Simulation summary

Q: What does r2SCAN ΔSCF give for the V_O-Ba_Hf associate in monoclinic HfO₂ (charge 0, on the O site with 3 Hf at 2.04 to 2.14 Å, atom: O with 2 Hf at 1.95 to 2.05 Å and 1 Ba at 2.38 Å, 2.4 Å from the defect) (remark: such values missed their lab check)?
A: The O 1s BE shift referenced to the same crystallographic site in the pristine host is -0.76 eV, the O 1s binding energy minus its site-averaged value in the defect-free lattice is -1.00 eV, the initial-state contribution to the O 1s core-level shift relative to the same site in the perfect crystal is -0.74 eV and the ΔEB(O 1s) due to final-state effects (vs. the same site in the pristine host) is -0.02 eV.

Task: estimate the HSE06 result for a single oxygen vacancy near the interface between (100)-oriented orthorhombic HfO₂ and the amorphous SiO₂ beneath it (4.5 Å into the orthorhombic HfO2 from interface 2, at a site bonded to 3 Hf) (remark: one site in one model; this method missed its lab check).
Answer: ε(+2/+1) − E_VBM (orthorhombic HfO₂) 3.54 eV, (+2/+1) thermodynamic charge transition level referenced to the conduction-band minimum of orthorhombic HfO₂, positive downward 2.49 eV, ε(+2/+1) − E_VBM, a-SiO₂ 3.95 eV, trap depth below the conduction band of amorphous SiO₂, +2/+1 transition 3.53 eV, ε(+1/0) − E_VBM (orthorhombic HfO₂) 4.04 eV and (+1/0) thermodynamic charge transition level referenced to the conduction-band minimum of orthorhombic HfO₂, positive downward 1.99 eV

Task: estimate the DD-r2SCAN result for the Fe_Ga-C_O associate in monoclinic Ga₂O₃ (in its lowest form at each charge) (remark: the pair may not be bound; not checked against measurements).
Answer: (0/1+) CTL above the VBM 3.39 eV, rate of change with pressure of ET − EV for the (+1/0) level 4 meV/GPa and pressure dependence of the (+1/0) level depth below EC, d(EC − ET)/dP 41 meV/GPa

Task: estimate the r²SCAN result for Sn diffusion via vacancies in ruthenium silicide (RuSi) (Pm3̄m) (on Si's site, paired with a vacancy of Si) (remark: this method missed its lab check).
Answer: activation energy of diffusion at a fixed vacancy concentration 2.38 eV

Task: estimate the optB88-vdW//rev-vdW-DF2 result for the transfer of one oxygen atom from CH₂C(O)CHCCH* to the surface, leaving CH₂CCHCCH*, on Al/Ir-terminated IrAl(110) at an initial coverage of 11.7 Al* per nm² (1.02 nm² cell) (remark: the same calculation in rev-vdW-DF2 missed its lab check on clean surfaces' barriers).
Answer: transition-state destabilization relative to the clean surface, both energies referenced to the gas (positive = less stable) -1.43 eV

Task: estimate the rev-vdW-DF2//r2SCAN+rVV10 result for the etch step (*Ge)2Ge(OH)2 + H2O(g) + H2O(g) → (*Ge)Ge(OH)3 + *GeH + H2O(g) (H2O breaking the Ge-Ge back bond, with a second H2O as the proton's relay; once the site has reacted with 1 H2O) on Ge(111), with one H on each top Ge atom (1.25 nm² cell) (remark: not checked against measurements).
Answer: simultaneous adsorption energy of both reactant molecules (below zero when bound) -0.96 eV, E(separated products) − E(separated reactants) 0.37 eV, reaction energy E_rxn (separated reactants to separated products, best of the sites sampled) 0.30 eV, energy of reaction from infinitely separated reactants to surface-bound products prior to desorption -0.02 eV and desorption energy of the gas-phase product 0.39 eV

Q: What does ωB97M-V//ωB97X-D3(BJ) give for the vapor-phase conversion of Al(C₂H₅)₂(CH₃) and Zn(C₂H₅)₂ into Al(C₂H₅)₃ and Zn(C₂H₅)(CH₃) by exchange of ligands (remark: not checked against measurements)?
A: The 298 K reaction enthalpy is -3.2 kJ mol⁻¹, the ΔG_rxn (100 °C, 1 bar) is 0.2 kJ mol⁻¹, the ΔG_rxn (200 °C, 1 bar) is 1.2 kJ mol⁻¹, the ΔG_rxn (300 °C, 1 bar) is 2.2 kJ mol⁻¹ and the ΔG_rxn (400 °C, 1 bar) is 3.2 kJ mol⁻¹.

Task: estimate the r²SCAN result for a pair of boron and carbon interstitials in Mo (Im3̄m) (108-site supercell).
Answer: B–C distance in the lowest-energy configuration found 2.87 Å